* trigonal Rh2Cu (#164): r2SCAN magnetic moment 0.00 μ_B/atom
* LiNbO3-type FeScO3 (R3c): r2SCAN+U mean atomic volume 10.9 Å3/atom
* perovskite CaRuO3(100) surface: r2SCAN surface formation energy 1.43 J m⁻²
* orthorhombic MgZn2Te3 (#44): r2SCAN+rVV10 incompressibility 47 GPa